Formula & Symmetry & Case & Functional & Remark & Result \\
\hline
gas-phase dissociation Sb(OEt)2 → Sb(OEt) + OEt & - & - & ωB97M-V//ωB97X-D3(BJ) & not checked against measurements; a structure keeps a stray imaginary mode & BDE(0 K) 2.81 eV \\
NH overlayer on ZrSi2(021) (Si termination, c < a < b) & - & 0.92 nm² cell & optB88-vdW//rev-vdW-DF2 & not checked against measurements; the surface itself rearranges; at best metastable in rev-vdW-DF2; may be far too high, as forms that rebuild the surface were set aside & mean energy of formation per adsorbate from NH3(g) and H2(g) at 17.5 per nm² -0.31 eV \\
decomposition of adsorbed Al(CH3)Cl to adsorbed AlCl and adsorbed CH3 on the Mo(110) surface & - & - & optB88-vdW//rev-vdW-DF2 & this method puts whole depositions too far uphill; a pose with a barely broken bond is lower & reaction energy relative to isolated adsorbed species, without coadsorbate interactions -0.63 eV \\
2H-MoSe2 (space group P63/mmc) doped with 2.0×10²¹ cm⁻³ rhenium occupying 12.5% of the molybdenum sites & - & bulk layered crystal, periodic array of neutral dopants, at the undoped r2SCAN+rVV10 lattice, no spin-orbit coupling & r2SCAN on r2SCAN+rVV10 geometries & not checked against measurements; the sampled k-points may miss some valleys & penetration of the Fermi level into the conduction band of the impurity-free host with as many electrons in a uniform positive background 0.240 eV \\
gas-phase reaction NiF2 → NiF + F & - & - & a collision-limit estimate on ωB97M-V//PBE0-D3(BJ) with Lindemann falloff & not checked against measurements; the program warned about an electronic state & common logarithm of an upper bound to k in s⁻¹ at 300 °C, N2 bath gas at 100 Pa -32.6 \\
bare 4H-SiC(11-20) & - & recoil ejection of C from the surface, kick along the outward normal to the C atom, which has 3 C-Si bonds to the surface and is outermost, 1.07 nm² cell at 0 K, one trajectory after a recoil of 10.97 eV & r2SCAN molecular dynamics & - & carbon height increase Δh at 55.41 fs 3.53 angstrom \\
the gas-phase ion-pair formation e⁻ + InMe(SiH3) → InMe⁺ + SiH3⁻ + e⁻ & - & - & CCSD(T)//ωB97X-D3(BJ) & not checked against measurements & thermodynamic threshold (T = 0 K) 7.06 eV \\
pair of neutral Ar and Lu atoms in vacuum & - & lowest electronic state found & scalar-relativistic r2SCAN & - & energy of the second-lowest electron configuration found relative to the lowest at r = 0.35 Å 0.03 eV; energy of the second-lowest electron configuration found relative to the lowest at r = 0.4 Å 0.97 eV; energy of the second-lowest electron configuration found relative to the lowest at r = 0.9 Å 0.06 eV; energy of the second-lowest electron configuration found relative to the lowest at r = 1 Å 0.42 eV; energy of the second-lowest electron configuration found relative to the lowest at r = 1.1 Å 0.59 eV; energy of the second-lowest electron configuration found relative to the lowest at r = 1.2 Å 0.46 eV \\
hydroxylated monoclinic ZrO2(-111), with 2.3 terminal OH, 2.3 bridging OH and 2.3 H2O per nm² & - & reaction O-H* + GaMe3 → O-GaMe2* + CH4 (first ligand exchange), 1.33 nm² cell & r2SCAN+rVV10 & - & transition-state interatomic distance of the H–C bond made in the reaction 1.36 angstrom; transition-state interatomic distance of the Ga–O bond made in the reaction 3.05 angstrom; d(O–H) at the TS (bond cleaved) 1.29 angstrom; d(Ga–C) at the TS (bond cleaved) 2.17 angstrom; νi(TS), lower bound 1031 1/cm \\
amorphous In-Ga mixed oxide with a molar In-to-Ga ratio of 1:1 & - & O atom (bonded to 1 In and 2 Ga at 1.81 to 2.16 Å) (the higher in coupling of 2 such), defect-free, quenched sample 4 & LAK on r2SCAN geometries & such values missed their lab check; a learned potential made the glass & ¹⁷O QCC (C_Q) 5.03 MHz \\
amorphous In-Ga-Zn-O (In:Ga:Zn = 2:3:1) & - & O atom (bonded to 1 In and 2 Ga at 1.82 to 2.14 Å), defect-free, quenched sample 2 & r2SCAN with semicore states & such values missed their lab check; a learned potential made the glass & ¹⁷O QCC (C_Q) 3.29 MHz \\
Rh & No. 225 & in shear on (111) along [11-2], other stresses relaxed & PBEsol & - & Cauchy shear stress at 1.4% shear strain 2.10 GPa; Cauchy shear stress at 3.5% shear strain 5.07 GPa; Cauchy shear stress at 7% shear strain 9.34 GPa; Cauchy shear stress at 10.5% shear strain 12.3 GPa; Cauchy shear stress at 12.2% shear strain 13.2 GPa; Cauchy shear stress at 14% shear strain 13.7 GPa \\